Calculated properties

r2SCAN gives monoclinic Ge2 Na1 O6 Sc1 [#15] a computed band gap of 4.50 eV.